First-principles data

crystal  symmetry  case  theory  result
W2N (0001) surface  P63/mmc, hexagonal  -  the study of adsorption in BEEF-vdW (on RPBE's structures)  standard deviation of the hydrogen adsorption energy over the BEEF-vdW ensemble 0.09 eV
Ca2Pd5As2 (001) surface  P4/mmm, tetragonal  -  the study of adsorption in BEEF-vdW (on RPBE's structures)  standard deviation of the hydrogen adsorption energy over the BEEF-vdW ensemble 0.12 eV; Bayesian error estimate for the CO adsorption energy (BEEF-vdW) 0.13 eV; standard deviation of E_ads(H) − E_ads(CO) over the BEEF-vdW ensemble 0.15 eV
Ti4NiSi4 (021) surface  Pnma, orthorhombic  slab: large  the study of adsorption in BEEF-vdW (on RPBE's structures)  standard deviation of the hydrogen adsorption energy over the BEEF-vdW ensemble 0.08 eV; Bayesian error estimate for the OH adsorption energy (BEEF-vdW) 0.22 eV; standard deviation of E_ads(H) − E_ads(OH) over the BEEF-vdW ensemble 0.16 eV
Fe4Si  I4/m  (121) surface  the study of adsorption in BEEF-vdW (on RPBE's structures)  standard deviation of the hydrogen adsorption energy over the BEEF-vdW ensemble 0.07 eV; standard deviation of the nitrogen adsorption energy over the BEEF-vdW ensemble 0.27 eV; σ_BEEF-vdW(ΔE_ads(H) − ΔE_ads(N)) 0.23 eV
fcc Ir (111) surface  Fm-3m, cubic  -  the study of adsorption in BEEF-vdW (on RPBE's structures)  standard deviation of the hydrogen adsorption energy over the BEEF-vdW ensemble 0.07 eV; standard deviation of the oxygen adsorption energy over the BEEF-vdW ensemble 0.15 eV; σ_BEEF-vdW(ΔE_ads(H) − ΔE_ads(O)) 0.12 eV
TaZn2Ga (111) surface  P4/mmm, tetragonal  -  the study of adsorption in BEEF-vdW (on RPBE's structures)  standard deviation of the hydrogen adsorption energy over the BEEF-vdW ensemble 0.07 eV
Nb3Al2N  P4132  (211) surface, slab: large  the study of adsorption in BEEF-vdW (on RPBE's structures)  standard deviation of the hydrogen adsorption energy over the BEEF-vdW ensemble 0.15 eV
Rh3Bi2S2 (001) surface  C2/m, monoclinic  -  the study of adsorption in BEEF-vdW (on RPBE's structures)  standard deviation of the hydrogen adsorption energy over the BEEF-vdW ensemble 0.12 eV; Bayesian error estimate for the OOH adsorption energy (BEEF-vdW) 0.34 eV; standard deviation of E_ads(H) − E_ads(OOH) over the BEEF-vdW ensemble 0.29 eV
cubic RhSi (100) surface  P213, cubic  -  the study of adsorption in BEEF-vdW (on RPBE's structures)  standard deviation of the hydrogen adsorption energy over the BEEF-vdW ensemble 0.10 eV; Bayesian error estimate for the CO adsorption energy (BEEF-vdW) 0.14 eV; standard deviation of E_ads(H) − E_ads(CO) over the BEEF-vdW ensemble 0.07 eV
fcc La  Fm-3m  (100) surface  the study of adsorption in BEEF-vdW (on RPBE's structures)  standard deviation of the hydrogen adsorption energy over the BEEF-vdW ensemble 0.12 eV; Bayesian error estimate for the CO adsorption energy (BEEF-vdW) 0.37 eV; standard deviation of E_ads(H) − E_ads(CO) over the BEEF-vdW ensemble 0.34 eV
Hf5MoSi4 (121) surface  P4/m, tetragonal  -  the study of adsorption in BEEF-vdW (on RPBE's structures)  standard deviation of the hydrogen adsorption energy over the BEEF-vdW ensemble 0.06 eV
ScMg2Ni (010) surface  Cmcm, orthorhombic  slab: large  the study of adsorption in BEEF-vdW (on RPBE's structures)  standard deviation of the hydrogen adsorption energy over the BEEF-vdW ensemble 0.12 eV; standard deviation of the sulfur adsorption energy over the BEEF-vdW ensemble 0.20 eV; σ_BEEF-vdW(ΔE_ads(H) − ΔE_ads(S)) 0.13 eV